With HSE06, we obtain for tellurium at the sulfur position in HgAg2SiS2Se2 [Fmm2, no. 42] (on 1 of 8 sublattice sites) (remark: doubtful: it includes the strain energy of another functional's geometry) an energy of substitution of 0.58 eV.

Calculations on arsenic at the germanium position (next to 2 Ge and 2 Sn) in SnGe [Cm, no. 8] (on 1 of 18 sublattice sites) with PBEsol+D3(BJ) (remark: doubtful: it includes the strain energy of another functional's geometry) yield an energy of substitution of 0.30 eV.